| formula | symmetry | system | theory | remark | lowest optical phonon at the zone centre (negative if imaginary) [cm⁻¹] |
|---|---|---|---|---|---|
| RuZr₂NbN₄ | Cmmm, orthorhombic | - | PET-MAD-S 1.6 (machine-learned potential) | - | -143.2 |
| α-Ti | P63/mmc | - | r2SCAN | - | 149.4 |
| SnSc2Te4 | - | sheet | PBE | - | 34.77 |
| θ-TaN | P-6m2 | - | PBEsol | - | 532.5 |
| TiPdNi₂Ge₄ | Pm, monoclinic | - | MACE-MPA-0 (machine-learned potential) | - | 81.47 |
| ilmenite-type ZnTiO₃ | R3̄, rhombohedral | - | rigid-ion Morse (force field) | - | 141.3 |
| CaMn₂Se₃ | P3̄m1, trigonal | - | PET-OMat-S (machine-learned potential) | not the ground state | 67.52 |
| sinoite (Si₂N₂O) | - | - | LDA | - | 175.5 |
| CaCuSe2 | P4/mmm | - | PBE | - | -36.99 |
| In4TeSe2S | P3m1 | - | SevenNet-l3i5+D3(BJ) (machine-learned potential) | - | 15.76 |
| hcp Rh | P6₃/mmc, hexagonal | uniaxial [112̄0] strain of +2.4% | GFN1-xTB (tight binding) | - | 93.70 |
| Al₃As₂Sb | Imm2, orthorhombic | biaxially strained by -1% in the (001) plane | PBEsol | - | 68.85 |